{"compound": "C2 Si2 Ta1 Ti3", "space_group": "Pmm2, no. 25", "method": "r2SCAN+SOC", "density of states within about 0.2 eV of the Fermi energy [states/eV per atom]": 0.537}